When the reaction Si-F + NH3 → Si-NH2 + HF of one molecule with one Si-F bond in fluorosilicate glass (SiOF) with 7% F (modelled as Si36F8O68) (at one 1.58 Å bond picked for a low product, with the attacked Si bonded to 1 F and 3 O, and the leaving F to 1 Si) is calculated with transition-state theory on r2SCAN+rVV10 (remark: not checked against measurements; the glass is a bond-switching model; no tunnelling or back reaction), the log10 of the frequency factor in s⁻¹ at 900 °C, zero-point term included is 13.4.
We ran ωB97M-V//ωB97X-D3(BJ) on the gas-phase ion-pair formation e⁻ + AcOEt → CH3C(O)OCH2⁺ + CH3⁻ + e⁻ (parent molecule: ethyl acetate) (remark: not checked against measurements) and found that its thermochemical threshold Eth(0 K) is 10.89 eV.
When V_O near the a-SiO2/a-InGaZnO4 interface, model 2 (5.4 Å into the amorphous SiO2 from interface 1, total charge 0, reaction: Si-Si + HF → Si-F + H-Si) is calculated with r2SCAN+rVV10 (remark: one path at one site in one model; not checked against measurements), the IS energy referenced to the separated reactants, neutral site and gas-phase HF is -0.62 eV, the TS energy referenced to the separated reactants, neutral site and gas-phase HF is 1.34 eV and the relative energy of the final state (zero: separated neutral site and HF gas molecule) is -1.53 eV.
When an In atom (neighbours O at 2.05, 2.06, 2.18, 2.19 and 2.30 Å; nearest metal Zn at 3.07 Å; 3.55 Å from the defect) at interstitial H (charge 0; as H on metal; nearest metals Zn at 1.7 Å, Zn at 2.0 Å, Zn at 3.0 Å, Zn at 3.2 Å and In at 3.3 Å) in a-InGaZnO (In:Ga:Zn = 1:1:4) is calculated with LAK on r2SCAN geometries (remark: a learned potential made the glass; the structure isn't a minimum in HSE06; this form is never the stable one in HSE06), the s-like net spin within the atom's PAW radius is -0.001 electrons, the spin-up minus spin-down p occupancy of the atom's PAW sphere is -0.001 electrons and the on-site d spin population (PAW sphere) is 0.000 electrons.
We ran LAK on r2SCAN geometries on an In atom (bonded to 5 O; to 6 O without the defect; 2.80 Å from the defect) at interstitial H (charge -1; as a hydroxyl; nearest metals In at 2.5 Å, In at 2.7 Å, Ga at 2.8 Å, In at 2.8 Å and In at 2.9 Å) in a-InGaZnO (In:Ga:Zn = 2:2:1) (remark: such values missed their lab check, which had only other elements; a learned potential made the glass; metals trap two of the electrons, and in HSE06 such forms are almost never as stable as charge +1) and found that its ¹¹⁵In C_Q is 308 MHz.
When Ta(NH2)F* → Ta(HF)(NH)* on the N-terminated ε-TaN(10-11) surface is calculated with optB88-vdW//rev-vdW-DF2 (remark: this method puts whole depositions too far uphill), the ΔrE for separately adsorbed species is 2.11 eV.
We ran DFT (PBEsol) on iron at an interstitial site in β-Ga2O3 [No. 12] (in the lowest-energy configuration along its migration path) (remark: a rival form or path lies close; not checked against measurements) and found that its relaxation volume in charge state +3 with the Fermi level at the valence band maximum is 16.2 Å3 and its relaxation volume (charge state +3, electron reservoir at the CBM) is 38.1 Å3.
We ran RPBE on the Σ39 (111) twist grain boundary in fcc Cu (remark: not checked against measurements) and found that its ideal work of separation is 1.91 J/m^2.
We ran r2SCAN+rVV10 on the band of the rock of CH3 bonded to N (mixed with the rock of CH3 bonded to C; the lower in wavenumber of 2 such; 5 modes per cell) at the reacting site after the step N-H* + Hf(NEtMe)4 → N-Hf(NEtMe)3* + HNEtMe on alpha-cristobalite SiO2 (101) surface carrying 4.9 × 10¹⁴ NH2/cm² (cell area 1.6 nm²) (remark: such values missed their lab check in r2SCAN+rVV10; one of several forms of this termination; the product may have lower forms) and found that its harmonic wave number of the lowest-energy mode in the band is 1097 cm^-1, its highest harmonic frequency in the band is 1130 cm^-1, its ω_harm for an E-field along the surface normal is 1103 cm^-1 and its harmonic wavenumber for an electric field parallel to the surface is 1108 cm^-1.
We ran r2SCAN meta-GGA on tungsten diffusion via vacancies in nickel silicide NiSi [No. 62] (Ni sublattice, paired with V_Ni, lattice parameters b < a < c) (remark: this method missed its lab check) and found that its extrinsic diffusion activation energy (fixed vacancy concentration) is 2.11 eV.
We ran HSE06 hybrid DFT on a substitutional sulfur impurity at the oxygen site in monoclinic HfO2 [No. 14] (ground-state structure at each charge state q) (remark: the supercell may bias an open shell's anisotropy; not checked against measurements) and found that its gradient of formation energy against tensile biaxial strain, (001) plane, charge -1, p-type limit (EF at VBM) is -314 meV/% and its strain coefficient of the formation energy for uniaxial stress along [100], tension positive, charge state q = -1, EF = VBM is -72 meV/%.
When the gas-phase dissociative electron attachment e⁻ + AlH(OSiMe3) → Al(OSiMe3) + H⁻ is calculated with PBE0-D3(BJ)//ωB97X-D3(BJ) (remark: not checked against measurements), the thermochemical threshold Eth(0 K) is 0.89 eV.
When a Si vacancy near the interface of SiO2 on Si0.75Ge0.25(001) strained to Si (3.3 Å into the Si0.75Ge0.25 from interface 2, at a site bonded to 1 Ge + 3 Si) is calculated with TASK (remark: one site in one model; one charge is only metastable; the defect moves or rebonds away from this site; a nearby site is lower; a lower state of another sort isn't counted; not converged with the cell's size; the same calculation in HSE06 missed its lab check), the Fermi level position above the Si0.75Ge0.25 VBM where the stable charge state changes between +2 and +1 is -0.11 eV and the Fermi level position above the Si0.75Ge0.25 VBM where the stable charge state changes between +2 and 0 is -0.25 eV.
When ruthenium interstitial in hydrogenated SiCN glass, 21 at.% hydrogen (defect charge +4, energetically preferred site of each cell, arithmetic mean over cells) is calculated with r2SCAN meta-GGA (remark: this method missed its lab check; the glass is a bond-switching model; the guest binds to a flaw of the glass in some cells; charge or spin leaves the guest in some cells), the NN distance around Ru is 1.81 angstrom.
We ran DFT (PBEsol) on Ca-W co-doped m-ZrO2 (P21/c), 6.25 cat% Ca and 6.25 cat% W (σ = 0, single SQS configuration, Zr28Ca2W2O64) and found that its one third of the trace of the static dielectric tensor at fixed strain is 21.9, its smallest principal component of the clamped static dielectric tensor is 17.7, its median principal value of the static relative permittivity tensor, constant strain is 23.1 and its largest principal static dielectric constant at fixed strain is 24.8.
When dicarbonyl(cyclopentadienyl)(ethyl)ruthenium adsorbed on bare C54-TiSi2(001) slab (1.57 nm² periodic slab, gas held at 10 Pa) is calculated with transition-state theory on rev-vdW-DF2//r2SCAN+rVV10 (remark: not checked against measurements; includes a rearrangement of the surface; the adsorbed molecule has a nearly broken bond; the slab has a lower form), the log10 θ_mol,eq (fractional, non-reactive) at 250 °C is 0.0.